Calculations on the vacancy-C pair (V$_{\mathrm{O}}$–C$_{\mathrm{O}}$) in β-gallium oxide (O sites: CN = 4 to Ga, d$_{avg}$ = 2.01 Å, and CN = 3 to Ga, d$_{avg}$ = 1.87 Å, M = 1 μB (q = +3), 0 μB (q = +2)) with HISS + one-dimensional multiphonon theory with HSE06 coupling (remark: one charge is never the lowest (negative U); the pair isn't bound at some charges; other routes probably dominate; depends on where the coupling is taken; such values missed their lab check badly, and real capture can be far faster) yield a σ$_{n}$ (direct multiphonon, 300 K, q = +3) of 3.5e-23 cm².
With DFT (r2SCAN), we obtain for a Zn atom (with a share of the trapped electrons; neighbours O at 1.90, 2.08 and 2.35 Å; nearest metal Ga at 2.42 Å; 2.07 Å from the defect) at an O vacancy holding one H (charge -1; as H on metal; the missing O was bonded to 1 In, 1 Ga and 2 Zn; nearest metals Ga at 2.0 Å, Zn at 2.1 Å, Zn at 2.1 Å, In at 2.5 Å and Ga at 3.3 Å) in a-InGaZnO (In:Ga:Zn = 3:1:2) (remark: such values missed their lab check; a learned potential made the glass; it may ionize in a larger cell; metals trap two of the electrons, and in HSE06 such forms are almost never as stable as charge +1; the sign means little, as η is near 1) a ⁶⁷Zn quadrupole coupling constant (C_Q) of 32.9 MHz and an EFG asymmetry parameter η of 0.93.
Calculations on the Y-Nb pair (Y$_{\mathrm{Hf}}$–Nb$_{\mathrm{Hf}}$) in monoclinic hafnium oxide (P2$_{1}$/c, No. 14) (charge +1, spin 1/2, about C1 symmetry, nucleus: O with 1 Nb at 1.88 Å, 1 Hf at 2.20 Å and 1 Y at 2.23 Å, 2.88 Å from the atom with the most spin) with r2SCAN on HSE06 geometries yield an electric quadrupole interaction constant eQV_zz/h of O-17 of -0.65 MHz and a ∫(ρ↑ − ρ↓) dV over the atom's Voronoi cell of 0.026 electrons.
With RPBE//rev-vdW-DF2, we obtain for the reaction MoCp(CO)2(NO)* → MoCp(CO)(NO)* + CO* on Mo(110) precovered with 6.8 O per nm² (periodic surface cell of 1.75 square nanometres) (remark: an adsorbed state may be short-lived; the barrier may be too high, as the path starts above the reactants' lowest state) an activation energy (E$_{a}$) relative to the adsorbed reactant state of 1.07 eV.
With r2SCAN+rVV10, we obtain for a free-standing ZrO$_{2}$ slab (parent phase: polar orthorhombic Pca21, orientation: (001), cation layers: 6) (polar c axis, 1×2 cell, 2 OH⁻ on the P+ face and 2 H⁺ on the P− face, 1 Be_Zr + 1 V_O per 53 Å² cell, Be in the outermost cation layer of the P+ face) (remark: not checked against measurements; includes a lasting rearrangement of the host) an average effective coordination number of Be of 3.0, an average Be bond length of 1.575 Å, an average Bader charge on the beryllium atoms of 1.73 e, a minimum distance between Be and the oxygen vacancy of 2.57 Å and a mean bond-vector change far from the dopant atoms of 0.01 Å.
Calculations on one Nb adatom at the A step of Ag(111), the step with a square microfacet with r2SCAN+rVV10 (remark: this method missed its lab check on metal adatoms; the adatom is metastable, as it's lower once it enters or rearranges the surface) yield a step-foot adsorption energy, E$_{ads}$ = E(slab+atom) − E(slab) − E(atom) of -3.518 eV.
With PBEsol on HSE06 geometries, we obtain for W on In's site with added H (charge +4; 7.1 Å into the amorphous In3GaZn2O8 from the interface; nearest its centre are O at 0.9 Å, W at 1.5 Å and H at 1.5 Å) in a stack of a-Al$_{2}$O$_{3}$/a-In$_{3}$GaZn$_{2}$O$_{8}$ stack (remark: atoms' shifts narrowly missed their lab check; one small model of the interface; includes a wider rearrangement of the stack) a defect-induced In 3d core-level binding energy shift (initial-state approximation, single atom at 2.8 Å from the defect centre, higher-valued of 2 groups there) of 1.25 eV, an initial-state ΔBE(O 1s) due to the defect (single atom, lower ΔBE of 2 site types 2.9 Å from defect center) of 0.86 eV, a defect-induced O 1s core-level binding energy shift (initial-state approximation, single atom at 2.9 Å from the defect centre, higher-valued of 2 groups there) of 1.59 eV, an initial-state O 1s binding energy shift due to the defect, for a single atom 3.3 Å from the defect centre of 1.00 eV, an initial-state Zn 2p binding energy shift due to the defect, for a single atom 3.4 Å from the defect centre of 1.24 eV and an initial-state O 1s binding energy shift due to the defect, for a single atom 3.4 Å from the defect centre of 1.35 eV.
With optB88-vdW//rev-vdW-DF2, we obtain for Ni(NO) adsorbed on the (10-11) facet of Ni$_{2}$Al$_{3}$ with Al as the terminating layer (remark: the same calculation in rev-vdW-DF2 missed its lab check; a ligand is bound by another atom than usual; some starts fell apart, so it may be short-lived) a formation energy referenced to solid Ni and gas-phase NH$_{3}$, H$_{2}$O and H$_{2}$ of 0.78 eV.